Simulation summary

Crystal, System, Method, Remark, Result
rearrangement of adsorbed Ta(NH2)I to adsorbed Ta(HI)(NH) on the N-terminated (10-11) surface of ε-TaN, -, r2SCAN+rVV10//rev-vdW-DF2, this method puts whole depositions too far uphill, reaction energy (each species adsorbed separately) 1.93 eV
CCO* → CO* + C* on Co(0001), -, r2SCAN+rVV10//rev-vdW-DF2, not checked against measurements, reaction energy (each species adsorbed separately) 0.40 eV
surface reaction CH3CCH3(ads) + O(ads) → CH3CCH2(ads) + OH(ads) on W(110), -, rev-vdW-DF2, not checked against measurements, reaction energy (each species adsorbed separately) 0.11 eV
amorphous Si4O5N2, "reaction Si-N + HF → Si-F + H-N of one molecule with one Si-N bond, lowest found in a search over such bonds", rev-vdW-DF2 on r2SCAN+rVV10 geometries, the same calculation in r2SCAN+rVV10 missed its lab check on reaction energies; a learned potential made the glass, "reaction energy (from the free gas and the empty glass, negative if favourable) -2.33 eV"
dissociation step Mo(NH3)F4(ad) → MoF4(ad) + NH3(ad) on β-Mo2N(001) with mixed Mo/N termination, -, optB88-vdW//rev-vdW-DF2, this method puts whole depositions too far uphill; the program warned about an electronic state, reaction energy (each species adsorbed separately) -0.07 eV
Langmuir–Hinshelwood step cyclo[CCCH2CH2CHCHCH2CH2](a) + O(a) → cyclo[CCCH2CH2CHCHCH2CH](a) + OH(a) over Ru(0001), -, rev-vdW-DF2, not checked against measurements, reaction energy (each species adsorbed separately) 0.39 eV
elementary step CH4* → CH3* + H* at the Hf/N-terminated (100) surface of HfN, -, optB88-vdW//rev-vdW-DF2, not checked against measurements; the program warned about an electronic state, reaction energy (each species adsorbed separately) -0.34 eV
amorphous organosilicate dielectric (SiCOH) averaging 0.67 methyl groups per silicon atom (simulated as Si27C18O45H54), "reaction Si-CH3 + H2 → Si-H + CH4 of one molecule with one Si-CH3 bond, at one 1.83 Å bond picked as typical, with the attacked Si bonded to 3 O and 1 C, and the leaving C to 3 H and 1 Si at angles of 109°, 110° and 113° to the bond", PBE0-D3(BJ) on r2SCAN+rVV10 geometries, the same calculation in r2SCAN+rVV10 missed its lab check on reaction energies; the glass is a bond-switching model, "reaction energy (from the free gas and the empty glass, with the by-product removed to the gas, negative if favourable) -0.05 eV"
"loss of one I atom from adsorbed CH2CH2I to the Ir(111) surface, leaving C2H4* and I*", -, r2SCAN+rVV10//rev-vdW-DF2, not checked against measurements, reaction energy (each species adsorbed separately) -1.58 eV
amorphous MoO3 with 4.1 OH per nm² (a model of molybdenum's native oxide), "reaction C3H9Si* + H2O → C3H10OSi + H* at a full inhibitor layer of (dimethylamino)trimethylsilane (bound by SiMe3(NMe2) + H* → SiC3H9* + C2H7N; 2.7 per nm²), 1.46 nm² cell", rev-vdW-DF2//r2SCAN+rVV10, r2SCAN+rVV10 missed its lab check on layers' densities and losses; one patch of a glass that a learned potential made, reaction energy (from the separated reactants to the adsorbed products) -0.32 eV; reaction energy (from the separated reactants to the separated products) 0.35 eV; desorption energy of the gaseous product 0.67 eV
the reaction cyclo[CH(SiH)CHCHCHCH]* → (Cp)* + SiH* on Si-terminated TiSi(210) (axes b < c < a), -, RPBE//rev-vdW-DF2, not checked against measurements, reaction energy (each species adsorbed separately) -0.27 eV
Al(CH2CHCH2)I2* → AlI2* + CH2CHCH2* on Al/Ni-terminated NiAl(110), -, optB88-vdW//rev-vdW-DF2, this method puts whole depositions too far uphill; a bond is so stretched that an adsorbate may be little more than its pieces, reaction energy (each species adsorbed separately) 0.34 eV
the reaction SiCl3OC(CH3)(CHC(CH3)(O))* → SiCl2OC(CH3)(CHC(CH3)(O))* + Cl* on Co/Si-terminated CoSi(100), -, RPBE//rev-vdW-DF2, "not checked against measurements; a lower, chelated state may have been missed", reaction energy (each species adsorbed separately) -1.25 eV
conversion of the ring species cyclo[CCHCH2CHCHCHCHCH]* to cyclo[CCCH2CHCHCHCHCH]* with release of H* onto Cu(111), -, RPBE//rev-vdW-DF2, not checked against measurements, reaction energy (each species adsorbed separately) 0.27 eV
amorphous Si3N4 with 4.3 NH2 and 4.3 NH per 100 Å² of surface, "reaction N-H* + HfCl4 → N-HfCl3* + HCl at a full inhibitor layer of 2,2,6,6-tetramethyl-3,5-heptanedione (enol) (bound by Hthd + NH2* → C11H19O2* + NH3; 1.7 per nm²), 1.16 nm² cell", HSE06-D3(BJ)//r2SCAN+rVV10, not checked against measurements; its edge-sharing tetrahedra may be unusually reactive; one patch of a glass that a learned potential made; the slab has a lower form, reaction energy (from the separated reactants to the separated products) 1.08 eV
the reaction CH2CH* + O* → CH2C* + OH* on Pt(111), -, rev-vdW-DF2, not checked against measurements, reaction energy (each species adsorbed separately) -0.21 eV